First-principles data

DFT-HSE06 predicts that a Cl_Br center in a sheet of copper molybdenum bromide (Cu2MoBr6) (1 in 24) has a calculated largest E_g near the Fermi energy of 0.701 eV, a calculated occupied-unoccupied gap of 0.618 eV, a total magnetic moment per cell of 8 Bohr magnetons and a largest single-site spin moment (m_max) of 1.689 Bohr magnetons. DFT-PBEsol predicts that scandium gallium aluminum nitride (ScGaAl2N4) (space group No. 6) has an ε_s of 10.7.